DFT results

Within PBEsol on HSE06 geometries, a defect pair of a Ge dopant on an Al site and H in an interstitial position in AlN (aluminium nitride) (charge +1, spin 1/2, about Cs symmetry, nucleus: N with 4 Al at 1.87 to 1.90 Å, 2.32 Å from the atom with the most spin) (remark: this charge is never the stable one) is found to have a ¹⁴N isotropic hyperfine coupling constant of 7.40 MHz, a ¹⁴N anisotropic hyperfine constant b (A∥ = a + 2b) of 3.03 MHz, a ¹⁴N quadrupole coupling constant e²qQ/h of 0.09 MHz and a spin density integrated over the atom's Voronoi cell of 0.057 electrons.

Within PBEsol on HSE06 geometries, a Mn dopant on a B site in cubic BN (boron nitride) in F4̄3m (charge +2, spin 1, about Td symmetry, nucleus: N with 3 B at 1.58 Å and 1 Mn at 1.73 Å, 1.73 Å from the atom with the most spin, mean of 4 alike) is found to have a ¹⁴N isotropic hyperfine coupling constant of -2.10 MHz, a ¹⁴N anisotropic hyperfine constant b (A∥ = a + 2b) of -1.28 MHz, a ¹⁴N quadrupole coupling constant e²qQ/h of 0.68 MHz and a spin density integrated over the atom's Voronoi cell of 0.006 electrons.

Ir on Ga's site in wurtzite GaN in P63mc (charge +1, spin 1/2, about Cs symmetry, nucleus: N with 1 Ir at 1.97 Å and 3 Ga at 1.98 to 1.99 Å, 1.97 Å from the atom with the most spin) was studied in PBEsol on HSE06 geometries, where its ¹⁴N isotropic hyperfine coupling constant equals 0.32 MHz, its ¹⁴N anisotropic hyperfine constant b (A∥ = a + 2b) equals 2.94 MHz, its ¹⁴N quadrupole coupling constant e²qQ/h equals 2.34 MHz and its spin density integrated over the atom's Voronoi cell equals 0.062 electrons.